Computed values

Cu (Fm-3m), Al-Ru pair (Al on Cu's site and Ru on Cu's site), 108-site supercell / DFT (r2SCAN) / distance between the aluminum and ruthenium atoms in the most energetically favorable arrangement found: 2.52 angstrom